According to r2SCAN+rVV10, TiF4 adsorbed on α-cristobalite SiO2(101) with 4.9 single silanols per nm² (coverage 0.61 per nm², intact) (remark: this method missed its lab check) has an E_ad (negative values indicate attraction to the surface) of -1.09 eV. According to LAK on r2SCAN geometries, C-doped SiGe (F-43m, 7.3×10²⁰ cm⁻³, 3.12% of Si sites substituted) (ordered alloy, periodically repeated neutral dopants, lattice constants fixed at the undoped r2SCAN values, no SOC) (remark: not checked against measurements) has an E_c(L) − E_CBM in the undoped host of 0.451 eV and a doping-induced shift of the L valley relative to the conduction band edge of -0.062 eV. At the PBE0-D3(BJ) level, the gas-phase reaction Ti(MeCp)Me3 → Ti(MeCp)Me2 + Me shows a d(Ti-C) to the leaving ligand in the reactant of 2.085 Å, an overall Wiberg-Mayer bond order between the leaving ligand and the rest of the complex of 0.84, a relaxed force constant (1/compliance constant) of the scissile bond of 180 N/m, a Q_Bader(L), L = leaving ligand, reactant geometry of -0.49 e and a bond snapping energy (electronic, unrelaxed fragments) of 298 kJ mol⁻¹. According to PBEsol on rescaled r2SCAN geometries, F trapped at a vacancy of Ti in TiN (Fm-3m) (F next to 3 Ti and 4 N) (remark: not checked against measurements) has a binding energy E_b between the vacancy and the F interstitial (zero-point vibrations omitted, positive if binding is favourable) of 2.04 eV and a trapping energy of interstitial fluorine at the vacancy (positive if trapping is favourable, including r2SCAN zero-point energy) of 2.06 eV. At the HSE06 hybrid DFT level, self-trapped holes (a peroxide at charge +2) in amorphous InGaZnO4 of low density (4.75 g/cm³) (on atoms within a few Å of an O site at the top of the valence band, originally bonded to Zn at 1.92 Å, Zn at 1.94 Å, In at 2.12 Å) (remark: a learned potential made the glass; not checked against measurements, and a related check on crystals missed; a single hole may be bound too weakly; one site in one model; includes a lasting rearrangement of the glass) shows an effective correlation energy U_eff of -0.55 eV. According to r2SCAN meta-GGA, Ni–Al vacancy pair in Al3Ni2 (P-3m1) (remark: this method missed its lab check on diffusion in compounds; a lower path may exist) has a migration barrier perpendicular to the c axis of 1.61 eV, an activation energy for diffusion in the basal plane (formation + migration), stoichiometric crystal at 300 °C of 4.74 eV, a basal-plane migration barrier relative to the lowest metastable state on the path of 1.18 eV, a migration energy along the c axis of 1.66 eV and a defect formation energy plus migration barrier along the c axis, stoichiometric crystal at 300 °C of 4.80 eV. At the PBEsol on HSE06 geometries level, an O vacancy (charge +2; 4.4 Å into the amorphous Al2O3 from the interface; nearest its centre are O at 1.6 Å, Al at 1.8 Å and Al at 1.9 Å) in a stack of a-Al2O3/a-SiO2 stack (remark: atoms' shifts narrowly missed their lab check; one small model of the interface; includes a wider rearrangement of the stack) shows a defect-induced ΔE_B(O 1s) (initial state, one atom 3.4 Å from the defect center, lower of 2 distinct values there) of 0.87 eV, a defect-induced initial-state O 1s binding-energy shift for one atom 3.4 Å from the defect center (higher-valued of 2 site types at that distance) of 0.97 eV, a defect-induced ΔE_B(O 1s) (initial state, one atom 3.5 Å from the defect center, lower of 2 distinct values there) of 0.73 eV, a defect-induced initial-state O 1s binding-energy shift for one atom 3.5 Å from the defect center (higher-valued of 2 site types at that distance) of 1.01 eV and a defect-induced initial-state Al 2p core-level shift for one atom 3.5 Å from the defect center of 1.51 eV. At the HSE06-D3(BJ)//r2SCAN+rVV10 level, tetrakis(dimethylamido)hafnium adsorbed on a full inhibitor layer of acetic acid (bound by AcOH + OH* → C2H3O2* + H2O; 5.4 per nm²) on amorphous Al2O3 surface with an OH density of 7.2 nm⁻² (slab cell with a surface area of 1.11 nm²) (remark: not checked against measurements; one patch of a glass that a learned potential made; the reference layer relaxed to a lower form; the slab has a lower form) shows an energy change on adsorption of the intact molecule (negative if bound) of -0.92 eV. At the r2SCAN+rVV10 level, a free-standing (001) film of 6 cation layers cut from tetragonal (P42/nmc) HfO2 (indexed on a 3.6 × 3.6 × 5.2 Å cell, with 1 H2O taken up on each face per 25 Å² cell) (remark: not checked against measurements; the film left that phase as it relaxed, and what it became depends on the search) shows a bulk-referenced out-of-plane strain between cation planes 1 and 2 (labeled from the surface, two-face average) of 1.1 %, a bulk-referenced out-of-plane strain between cation planes 2 and 3 (labeled from the surface, two-face average) of 1.5 % and a bulk-referenced out-of-plane strain between cation planes 3 and 4 (labeled from the surface, two-face average) of 1.3 %. At the binary-encounter-Bethe (BEB) theory on Hartree-Fock orbitals with an ωB97M-V threshold level, gaseous VCl3I (name: trichloroiodovanadium) (remark: not checked against measurements; its ionization threshold is unsure; Hartree-Fock's electronic state may differ from DFT's) shows a total EI cross section (10 eV) of 0.134 Å², a total EI cross section (12 eV) of 0.728 Å², a total EI cross section (15 eV) of 2.48 Å², a total EI cross section (20 eV) of 6.69 Å², a total EI cross section (30 eV) of 11.9 Å² and a total EI cross section (50 eV) of 15.8 Å². At the PBEsol ΔSCF on r2SCAN+rVV10 geometries level, a Ga atom (in C4H10Ga; bonded to 2 C, and to 3 Co of the surface) of reacted GaEt3 (split into C4H10Ga (on Co) and C2H5 (on Co)) on adsorbate-free Co(0001) (coverage 1.19 × 10¹⁴ cm⁻²) (remark: not checked against measurements; other products may be lower) shows a core-level Ga 2p3/2 binding-energy shift (relative to Ga bonded to 3 C in gaseous GaEt3, after adding the adsorbate-free surface's work function) of -1.60 eV. According to r2SCAN meta-GGA, (Mg, Hf)-codoped w-GaN with Mg on 16.7% and Hf on 16.7% of cation sites ((0001) layer biaxially strained by +2%, one Ga32Mg8Hf8N48 quasirandom cell, no configurational averaging) (remark: not checked against measurements) has a unit-cell edge length a of 3.350 Å and a c-axis length of 5.129 Å.